Calculated properties

AM05 predicts that tetragonal ordered Hf0.5Ti2.5ZrO (space group No. 139) (remark: doubtful: it includes the strain energy of another functional's geometry) has an excess enthalpy over a mechanical mixture of Pm-3m Hf3ZrO and Pm-3m Ti3ZrO of 13.01 meV/atom.